Simulation summary

tantalum(IV) carbide (space group Fm3̄m), freestanding (100) thin film (t = 2.9 nm), 13 atomic layers, 300 K, current along [001] by PBEsol + non-self-consistent spin-orbit coupling on rescaled r²SCAN geometries (remark: not checked against measurements) => width-normalised ballistic conductance for a chemical potential shift of -0.2 eV 30.5 G₀/nm, width-normalised ballistic conductance for a chemical potential shift of -0.1 eV 31.8 G₀/nm, width-normalised ballistic conductance for a chemical potential shift of +0.1 eV 35.9 G₀/nm, width-normalised ballistic conductance for a chemical potential shift of +0.2 eV 37.1 G₀/nm
rutile SnO₂(110), hydroxylated with 4.7 terminal OH/nm² and 4.7 bridging OH/nm², reaction O-H* + Ti(NMe2)4 → O-Ti(NMe2)3* + HNMe2 (first ligand exchange), 1.29 nm² cell by RPBE//r²SCAN+rVV10 (remark: not checked against measurements; charge probably enters the slab's conduction band, so it's sensitive to the k-mesh and method; sensitive to the slab's thickness) => ΔE_ads before reaction (negative if bound) 0.60 eV, reaction energy from separated reactants to separated products, best site found 0.22 eV
GaSb (F-43m) with Be on 1.56% of the Ga sites (2.7×10²⁰ cm⁻³), periodic array of neutral dopants, at the undoped r2SCAN+rVV10 lattice, no spin-orbit coupling by TASK on r²SCAN geometries (remark: the same calculation in HSE06 missed its lab check) => ΔEBM (pristine host, rigid-band model, equal hole density) 0.322 eV, optical hole mass with EF shifted rigidly in the undoped host bands to give the same hole count 0.293 m0, unscreened ħω_p (undoped host, rigid bands, same hole concentration) 1.14 eV
the gas-phase dissociation Co(MeCp)(C4H6)⁻ (rearranged) → Co(C4H6) + MeCp⁻, ligand: butadiene by ωB97M-V//ωB97X-D3(BJ) (remark: not checked against measurements; the double hybrid and the other functionals disagree; a ground state's spin is unsure) => energy of dissociation at 0 K 2.45 eV
isolated Mo atom adsorbed at the B-type ledge of Pd(111) (triangular microfacet geometry) by transition-state theory on PBEsol (remark: the same calculation in r2SCAN+rVV10 missed its lab check on barriers; the adatom is metastable, as it's lower once it enters or rearranges the surface; the program warned about an electronic state; functionals disagree on its spin; only a scale, as the barrier is under 3 kT) => hop frequency per pathway on the terrace at 25 °C 5.4e+11 s⁻¹, hop frequency per pathway on the terrace at 100 °C 8.2e+11 s⁻¹, hop frequency per pathway on the terrace at 250 °C 1.3e+12 s⁻¹, hop frequency per pathway on the terrace at 400 °C 1.7e+12 s⁻¹
NiAl(100) surface reaction Al(CH₂CHCH₂)(N(CH₃)₂) → Al(CH₂CHCH₂) + N(CH₃)₂ (Al termination, all species adsorbed) by r²SCAN+rVV10//rev-vdW-DF2 (remark: this method puts whole depositions too far uphill) => reaction energy for separately adsorbed reactants and products -0.07 eV
gallium zinc oxide (amorphous, 2 Ga per 1 Zn), O atom (bonded to 1 Ga and 2 Zn; 2.66 Å from the defect) at an O vacancy with one H 3.5 Å away (charge -1; as H on metal; the missing O was bonded to 2 Ga and 1 Zn; the metals nearest to the vacant site are Ga at 1.3 Å, Ga at 1.8 Å, Zn at 2.1 Å, Ga at 3.2 Å and Ga at 3.5 Å) by r2SCAN (remark: such values missed their lab check; a learned potential made the glass; metals trap two of the electrons) => ¹⁷O NMR quadrupolar coupling parameter C_Q -5.42 MHz, EFG tensor asymmetry 0.81
N diffusion along the coincidence interface of Cu(111) with Ta-terminated trigonal Ta2N(0001), matched at 13:9 surface cells, rotated by 13.9°, Ta2N strained by -1.2% and -1.2% by r2SCAN (remark: this method missed its lab check; an idealized interface; some host atoms leave their sites in the lowest form; may depend on the cell's width) => diffusion activation energy along [1̄01], including any defect formation 1.26 eV, diffusion activation energy along [12̄1], including any defect formation 1.26 eV, change in diffusion activation energy from bulk to boundary (direction of lowest activation energy) 0.18 eV, segregation-corrected activation energy difference, Qgb + E_seg − Q_bulk (easiest direction) -2.45 eV
WO3 (space group P21/c), N on O's site, on the 4e site with 2 W neighbours at a mean 1.97 Å by r²SCAN with HSE06 band edges (remark: this method missed its lab check) => upper limit of the stable charge-state range 5 e, lowest value of q among the stable charge states -1 e
one Re atom adsorbed on Si(111) with each topmost Si atom capped by a single Cl by HSE06//r²SCAN+rVV10 (remark: the same calculation in r2SCAN+rVV10 missed its lab check on barriers; it has partly or wholly broken a bond of the surface; the program warned about an electronic state; assumes that the spin changes freely along the path) => hopping barrier along the easiest diffusion direction 0.727 eV
AlP (space group F-43m) doped with Ge to 1.5×10²¹ cm⁻³ (6.25% substitution of Al), periodic array of neutral dopants, at the undoped r2SCAN lattice, no spin-orbit coupling by TASK on r²SCAN geometries (remark: not checked against measurements; its carriers are neither clearly free nor bound) => VBM shift upon doping, with host-core alignment -0.035 eV, fraction of spectral weight preserved at the valence band edge 99 %, proportion of the VBM wavefunction residing on Ge 1.1 %, Ev(minority spin) − Ev(majority spin) 0.027 eV, ΔEC on doping (host-core aligned) -0.061 eV, unfolded weight at the conduction band edge Ec 99 %
gas-phase dissociative ionization e⁻ + SeH(NEt2) → SeH⁺ + NEt2 + 2 e⁻ by B2GP-PLYP-D3(BJ)//ωB97X-D3(BJ) (remark: not checked against measurements) => thermodynamic threshold energy at 0 K 11.71 eV